Formula	Case	Method	Remark	Change in adsorption energy relative to the clean surface (positive = weaker binding) [eV]
CH3CH(CH3)OH* on C6H6-precovered Mo(110), 1.7 C6H6 nm⁻²	periodic surface cell of 1.75 square nanometres	r2SCAN+rVV10//rev-vdW-DF2	the same calculation in rev-vdW-DF2 missed its lab check on clean surfaces; the clean surface's cell may differ in width	0.22
atomic O adsorbed on Ru(0001) precovered with 3.1 Me-amd per nm²	1.59 nm² cell, Me-amd: N,N'-dimethylacetamidinate	RPBE//rev-vdW-DF2	the same calculation in rev-vdW-DF2 missed its lab check on clean surfaces; the clean surface's cell may differ in width	0.18
Rh(MeCp)(chd) adsorbed on Rh(111) precovered with 7.6 O per nm²	1.57 nm² cell, chd: 1,3-cyclohexadiene	r2SCAN+rVV10//rev-vdW-DF2	the same calculation in rev-vdW-DF2 missed its lab check on clean surfaces; includes a transfer of charge that depends on the cell, and is probably overstated; the layer has a lower arrangement that the search missed; the search may have missed a lower arrangement of the layer; the slab's lower magnetic state isn't used; it binds differently on the clean surface	0.40